PBE predicts that neutral Liᵢ in wurtzite ZnO (Zn-rich limit, 36-atom supercell) has a formation energy E_f of -0.20 eV.
PBEsol predicts that neutral Siᵢ in hexagonal Y₂Sc₂Si₃ (P6̄m2) (28-atom host supercell, chemical potentials taken from the elemental phases) has a formation energy E_f of -1.19 eV.
r2SCAN+D3(BJ) predicts that neutral Sᵢ in trigonal W₂S₂SeTe (P3m1) (24-atom host supercell, chemical potentials taken from the elemental phases) (remark: doubtful: the cells may differ in a second way, such as a distortion that only some of them made, so their differences needn't come from the stated change) has a formation energy E_f of 1.04 eV.
LDA predicts that a neutral Na vacancy in NaGa4 (I4/mmm) (25-atom cell, Ga-rich) (remark: doubtful: it includes the strain energy of another functional's geometry) has a formation energy E_f of 0.70 eV.